Simulation summary

CoSi (cobalt monosilicide) in #198, Co-on-Si antisite defect
functional: RPBE + dilute-defect thermodynamics
remark: not checked against measurements
effective (Arrhenius) formation energy at 300 °C (stoichiometric crystal): 1.14 eV
effective (Arrhenius) formation energy at 300 °C (0.2 at.% excess Co): 0.00 eV
effective (Arrhenius) formation energy at 300 °C (0.2 at.% excess Si): 3.42 eV

an O vacancy with added 2 H near the interface of amorphous Al2O3 on bixbyite In2O3(001), 2.4 Å into the bixbyite In2O3 from interface 1
functional: r²SCAN
remark: one site in one model; the passivant doesn't stay bonded at the defect; a nearby site is lower; a lower state of another sort isn't counted; its depth differs with its charge; the same calculation in HSE06 missed its lab check
transition level above valence band of bixbyite In2O3 (+4/+2): 1.24 eV

aqueous conversion of [Ag(C6H5N3)(H2O)3]⁺ (roughly tetrahedral, singlet, ligand bound by 1 ring N, protonated at ring N) to [Ag(C6H5N3)(H2O)]⁺ (linear, singlet, ligand bound by 1 ring N, protonated at ring N), balanced by liquid water; ligand, in any protonation state: benzotriazole
functional: r2SCAN-D4/SMD//B3LYP-D4 with no outer waters
remark: not checked against measurements; a structure keeps a stray imaginary mode
standard Gibbs energy change at 25 °C: -24.3 kJ/mol

SiO2/Si0.75Ge0.25(110) system with the in-plane lattice parameter fixed to that of Si, Si atom (bonded to 1 O at 1.65 Å, 2 Si at 2.34 to 2.38 Å and 1 Ge at 2.41 Å; 1.0 Å into the Si0.75Ge0.25 from the interface) in a stack
functional: HSE
remark: one small model of the interface
intrinsic-atomic-orbital (IAO) charge of Si (ground state): 0.53 e

NiAl (nickel monoaluminide) in #221, one Ar atom captured by the Ni monovacancy
functional: PBEsol on rescaled r2SCAN geometries
remark: not checked against measurements; the small cell strains the interstitial, raising its energy
log10 of the vacancies per host atom needed to trap half of the Ar (100 °C): -57.1
log10 of the vacancies per host atom needed to trap half of the Ar (400 °C): -31.5
log10 of the vacancies per host atom needed to trap half of the Ar (800 °C): -19.7

beta1-Cu3Al, (110) surface orientation, [1-10] transport direction, no grain boundaries, purely diffuse surface scattering
functional: r2SCAN + a Boltzmann size-effect model
remark: not checked against measurements; its bulk resistivity comes from a calculation that missed its lab check; the phonons aren't converged; the lattice has imaginary phonons at 295 K in one or more functionals
thin-film resistivity at 295 K (5 nm thick): 9.76 μΩ cm
thin-film resistivity at 295 K (10 nm thick): 7.33 μΩ cm
thin-film resistivity at 295 K (20 nm thick): 5.85 μΩ cm

AlMe2Cl adsorbed on Si0.5Ge0.5(100), with OH on each dimer's Si and H on its Ge, on alternate sides of the row, molecularly adsorbed at 0.82 per nm²
functional: RPBE-D3//r2SCAN+rVV10
remark: not checked against measurements; one random arrangement of the alloy
adsorption energy (against half a free [AlMe2Cl]2 molecule): -0.77 eV

Σ11 (77-1)/(-5-57)[1-10] asymmetric tilt grain boundary in fcc Ag
functional: r²SCAN
remark: a lower structure may exist
shortest Ag-Ag distance: 2.68 Å

polar orthorhombic (Pca2_1) HfO2, La on 6.25% of cation sites, Y on 6.25% of cation sites, compensating O vacancies on 3.12% of O sites, zero stress, single Hf28La2Y2O62 SQS cell, homogeneous polarization switching with polar and spacer layers interchanged
functional: r²SCAN
remark: the same calculation in r2SCAN+rVV10 missed its lab check; real films switch at far lower fields
intrinsic coercive field from the path's steepest slope (forward): 10.1 MV/cm
intrinsic coercive field from the path's steepest slope (backward): 6.7 MV/cm

Nb (niobium metal) in #229, calcium on a niobium site at a coherent twin boundary (CTB) on (112), after a lateral shift from the ideal structure
functional: r²SCAN
remark: not checked against measurements; the reference site may not be converged
segregation energy (on the site nearest the fault plane, negative if bound): -0.208 eV

adsorbed NH2N on Cu(111)
functional: RPBE//rev-vdW-DF2
remark: the same calculation in rev-vdW-DF2 missed its lab check
formation energy (against NH3(g) and H2(g)): 2.92 eV

reconstructed fluorinated β-Ga2O3(010) with terminal and bridging F after adsorption of 5.8 HF/nm², periodic surface cell, 1.37 nm² in area
functional: HSE06//r2SCAN+rVV10
remark: a rebuilt layer, which a real surface needn't reach
highest occupied level of the slab's upper half (relative to vacuum): -8.61 eV
lowest unoccupied level of the slab's upper half (relative to vacuum): -3.99 eV